First-principles data

| Crystal | Symmetry | System | Method | Remark | Result |
|---|---|---|---|---|---|
| molybdenum | Im-3m | Cu-Cl complex formed by replacing two Mo atoms with one Cu and one Cl, 108 sites, pair separation 2.40 Å, site-to-site distance 2.73 Å, zero shared host neighbours | DFT (r2SCAN) | this method missed its lab check on indium's pairs in Cu and Ag | binding energy (positive for attraction) 0.269 eV |
| Ru | P63/mmc | B-C pair (interstitial B and interstitial C), 96-site supercell | DFT (r2SCAN) | not checked against measurements; may not be converged with the cell's size | binding energy (most stable structure identified, positive for attraction and negative for repulsion) 0.042 eV |
| Cu | Fm-3m | Zn-F pair (Zn on Cu's site and F on Cu's site), 108-site supercell | RPBE on rescaled r2SCAN geometries | the same calculation in r2SCAN missed its lab check on indium's pairs in Cu and Ag | binding energy (most stable structure identified, positive for attraction and negative for repulsion) 0.104 eV |